First-principles data

| Crystal | Method | Remark | Minimum nitride-plane buckling [angstrom] | Depth of the 2DEG [angstrom] | Intersubband energy separation ΔE [eV] |
|---|---|---|---|---|---|
| Zr/AlN/GaN heterostructure with a 14-monolayer barrier and In in plane 2 of the channel under −2.4% strain | LDA | planes in order from the GaN | 0.57 | 3.40 | 1.16 |